First-principles data

According to r²SCAN+SOC, triclinic Au5Ga2Sn2 (P-1, No. 2) has an average DOS within approximately ±0.4 eV of the Fermi level of 0.324 states/eV per atom.
According to r2SCAN, neutral interstitial scandium (Sc_i) in hexagonal ScPt2Zn (P63/mmc, No. 194) (32-atom cell) has an average DOS within approximately ±0.4 eV of the Fermi level of 0.381 states/eV per atom.
At the r²SCAN+SOC level, a neutral In-on-Au antisite in AuAg2In (P-3m1) (36-atom cell) (remark: doubtful) shows an average DOS within approximately ±0.4 eV of the Fermi level of 0.314 states/eV per atom.
At the HSE06 level, a neutral Sn-on-Si antisite (site 11 of 12) in Sn3GeSi12 (Cm) (32-atom cell) shows an average DOS within approximately ±0.4 eV of the Fermi level of 0.051 states/eV per atom.
According to HSE06, orthorhombic Y4Au3Al (Pmm2, No. 25) has an average DOS within approximately ±0.4 eV of the Fermi level of 0.663 states/eV per atom.
According to LDA, hexagonal TaNb2MoS8 (P-6m2, No. 187) has an average DOS within approximately ±0.4 eV of the Fermi level of 0.543 states/eV per atom and a maximum atom-resolved spin moment of 0.000 Bohr magnetons.
According to HSE06, a gallium substitutional on aluminum (Ga_Al) (next to 11 Mo and 1 Nb) in orthorhombic NbMo11Al4 (Amm2, No. 38) (1 in 8) has an average DOS within approximately ±0.4 eV of the Fermi level of 0.319 states/eV per atom.
At the HSE06 level, a cobalt substitutional on ruthenium (Co_Ru) (13-fold site) in tetragonal MoRu3Si2 (P4/mmm, No. 123) (1 in 12) shows an average DOS within approximately ±0.4 eV of the Fermi level of 0.268 states/eV per atom.
At the mBEEF level, neutral antisite zinc on the aluminum sublattice (Zn_Al) in rhombohedral LaPd4ZnAl2 (R-3m, No. 166) (32-atom cell) shows an average DOS within approximately ±0.4 eV of the Fermi level of 0.440 states/eV per atom.
At the HSE06 level, tetragonal BaCuSn (P4/nmm, No. 129) shows an average DOS within approximately ±0.4 eV of the Fermi level of 0.459 states/eV per atom.
According to rVV10, hexagonal TaWS2Te2 (P-6m2, No. 187) (remark: doubtful: a reported test of magnetic order or of stability may not show what is said of it) has an average DOS within approximately ±0.4 eV of the Fermi level of 0.677 states/eV per atom.
At the HSE06 level, neutral interstitial oxygen (O_i) in orthorhombic RuIrO4 (Cmmm, No. 65) (24-atom cell) shows an average DOS within approximately ±0.4 eV of the Fermi level of 0.290 states/eV per atom.